DFT results

[GW (G0W0 from HSE06)] monoclinic Y2O3 in C2/m, +1.5% (010) biaxial strain: calculated band gap E_g = 6.14 eV; vs measured: unstrained Y2O3 (Ia-3): band gap = 5.5 eV
[r2SCAN] HfTiPt2Cu2In2 in I-4, lattice parameters set to HfTiNi2Cu2In2 values: calculated band gap E_g = 0.00 eV
[PBEsol] TaNb2Si3Ge3 in C2: calculated band gap E_g = 0.00 eV
[r2SCAN] Hf4Nb4Mo in I4/mmm, -2.4% axial strain in the [100] direction: calculated band gap E_g = 0.00 eV
[r2SCAN+SOC] Ta4Mo3Ir in Pmmm: calculated band gap E_g = 0.00 eV
[HSE06] Ti6MoCu in I4/mmm: calculated band gap E_g = 0.00 eV
[HSE06] WRhNi2 in P4/mmm, lattice parameters set to TaRhNi2 values: calculated band gap E_g = 0.00 eV
[HSE06] La3CuPbSe7 in P6_3: calculated band gap E_g = 1.17 eV
[PBEsol] W5Sn in Cmmm: calculated band gap E_g = 0.00 eV
[HSE06] CeBiTe in P4/nmm, -1.5% (100) biaxial strain: calculated band gap E_g = 0.00 eV
[HSE06] Ba6ZrO8 in Fm-3m, shear strain of +2.25% between the [110] and [001] directions: calculated band gap E_g = 4.02 eV
[vdW-DF-C09] AuIn3As2S2 in P-4m2: calculated band gap E_g = 0.00 eV
[HSE12s] LuAlH4F2 in I4/mmm: calculated band gap E_g = 4.01 eV
[HSE06] Ca2VO4 in Pbam, spins alternating (010) planes: calculated band gap E_g = 3.18 eV
[HSE06+D3] C8H4N2S2 in P2_1/c, external pressure of 6 GPa: calculated band gap E_g = 3.35 eV
[PBEsol] MgHg2Be2Te5 in R3m, external pressure of 1 GPa: calculated band gap E_g = 0.63 eV
[HSE06] TiPd2 in I4/mmm, +3% [100] uniaxial strain, lateral dimensions fixed: calculated band gap E_g = 0.00 eV
[HSE06] VCo3 in Pm-3m, +2.4% biaxial strain in the (001) plane: calculated band gap E_g = 0.00 eV
[HISS] Ru2FeAl in Fm-3m, +1.6% (110) biaxial strain (remark: not the ground state): calculated band gap E_g = 0.00 eV
[PBEsol+DMFT] MgTi3Pt4 in R-3m: calculated band gap E_g = 0.00 eV
[r2SCAN] Mn2NiIn3 in P4/mmm, +3% (110) biaxial strain, out-of-plane dimension fixed: calculated band gap E_g = 0.00 eV
[HSE06] FeCo10Ni in Pmm2, external pressure of 5 GPa (remark: doubtful: the cell isn't fully relaxed): calculated band gap E_g = 0.00 eV
[r2SCAN] TiMo3 in R-3m: calculated band gap E_g = 0.00 eV
[HSE06] La2NiZnO6 in C2/m: calculated band gap E_g = 2.10 eV
[MS2] Ba2CuO2F2 in I4/mmm, external pressure of 8 GPa: calculated band gap E_g = 0.00 eV
[r2SCAN] In6AsS4 in Cmcm (remark: doubtful: it relaxed to a cell whose proportions differ from the given one's by over 8%): calculated band gap E_g = 0.00 eV
[PBEsol+DMFT] FeInF6 in R-3m (remark: not the ground state): calculated band gap E_g = 2.48 eV
[revPBE0] Hg3Zn5S6Te2 in P3m1, +0.5% axial strain in the [0001] direction: calculated band gap E_g = 1.26 eV
[HSE06+D3(BJ)] C18H12N2S2 in P-1, external pressure of 2 GPa: calculated band gap E_g = 0.72 eV
[AM05] GaSnBi2 in Fm-3m: calculated band gap E_g = 0.00 eV
[HSE06] YTeF in P63/mmc, +2.4% uniaxial strain along [11-20]: calculated band gap E_g = 1.13 eV
[HSE06] MnP-type ZrTe, external pressure of 1 GPa: calculated band gap E_g = 0.00 eV